crystal & symmetry & functional & D(E) averaged from about 0.4 eV below to about 0.4 eV above EF [states/eV per atom] & spin polarization near the Fermi level [%] & largest on-site spin moment [Bohr magnetons] & energy relative to the P312 ordering [meV atom⁻¹] \\
\hline
TlRuCrO6 & P-31c & DFT (r2SCAN) & 0.424 & 74.19 & 2.273 & 0.066 \\